DFT-r2SCAN predicts that Hg$_{3}$K$_{6}$O in C2/m, no. 12 (at 2 GPa) has a longest Hg–neighbour distance in the first coordination sphere of 2.793 angstrom and a relative volume change of -15.88 %. DFT-HSE06 predicts that Hg$_{2}$Zn$_{3}$CdS$_{5}$Se in Cm, no. 8 (ε$_{biax}$ = +1.2% in the (001) plane) has a longest Hg–neighbour distance in the first coordination sphere of 2.634 angstrom and an out-of-plane strain normal to (001) of -0.950 %. DFT-r2SCAN gives ZnHgSe$_{2}$ in Cm, no. 8 (at 4 GPa) a longest Hg–neighbour distance in the first coordination sphere of 2.622 angstrom and a relative volume change of -5.949 %. DFT-HSE06 predicts that Hg$_{2}$Cu$_{4}$SiGeS$_{8}$ in Pm, no. 6 (under uniaxial strain of -0.5% in the [100] direction) has a longest Hg–neighbour distance in the first coordination sphere of 2.589 angstrom and a mean lateral strain ε$_{lat}$ of 0.124 %. DFT-r2SCAN gives Mn3HgTe4 in P1 a longest Hg–neighbour distance in the first coordination sphere of 2.845 angstrom. DFT-HSE06 gives HgCdZn$_{2}$S$_{3}$Se in Amm2, no. 38 (ε$_{biax}$ = +1.5% in the (100) plane) a longest Hg–neighbour distance in the first coordination sphere of 2.587 angstrom and an out-of-plane strain normal to (100) of -1.232 %. DFT-HSE06 gives ZnHgCd$_{2}$Se$_{3}$S in Pmm2, no. 25 (ε$_{biax}$ = +2.4% in the (001) plane) a longest Hg–neighbour distance in the first coordination sphere of 2.684 angstrom and an out-of-plane strain normal to (001) of -3.262 %. r²SCAN+D3(BJ) gives HgSbP in Cm, no. 8 (under uniaxial strain of +0.8% in the [010] direction) a longest Hg–neighbour distance in the first coordination sphere of 3.724 angstrom and a mean lateral strain ε$_{lat}$ of -0.487 %. DFT-HSE06 predicts that ZnHgSeS in Cc, no. 9 (under uniaxial strain of -1.2% in the [010] direction) has a longest Hg–neighbour distance in the first coordination sphere of 2.656 angstrom and a mean lateral strain ε$_{lat}$ of 0.391 %. r²SCAN+D3(BJ) gives GaHgBr$_{4}$ in P$\bar{1}$, no. 2 a longest Hg–neighbour distance in the first coordination sphere of 2.645 angstrom. DFT-HSE06 gives Hg$_{2}$MgTe$_{3}$ in Imm2, no. 44 (at 4 GPa) a longest Hg–neighbour distance in the first coordination sphere of 2.773 angstrom and a relative volume change of -8.067 %.